Task: estimate the r2SCAN+U result for FeRh2O6 [P42/mnm].
Answer: ΔEf -1.13 eV per atom

Task: estimate the r2SCAN+D3 result for Ca(OH)2·3H2O [P1].
Answer: total magnetic moment per atom 0.00 μ_B/atom

Q: What does PBE give for Mn4Co4CuSn [R-3m]?
A: The average volume per atom is 12.7 A^3/atom.

Q: What does r2SCAN give for Co2VZn [Fm-3m]?
A: The energy relative to the most stable decomposition products is -59 meV atom⁻¹ and the total DOS at the Fermi energy is 0.35 per eV per atom.

Task: estimate the PBE result for BrFeO [I212121].
Answer: maximum local magnetic moment 2.95 μ_B and net magnetization 0.00 T

Q: What does r2SCAN+U give for AgGdO4Ti [Pnma] (remark: the magnetic order is undecided)?
A: The total magnetic moment per atom is 0.00 μ_B/atom.

Task: estimate the DD-RSH-CAM with spin-orbit coupling result for AgH3K2 [Cmce].
Answer: calculated electronic band gap 5.05 eV

Task: estimate the PBE result for Cu3S2Se2Ta [P-4m2].
Answer: mass density 5.49 g/cm^3, energy relative to the most stable decomposition products -1 meV atom⁻¹ and atomization energy per atom 4.33 eV per atom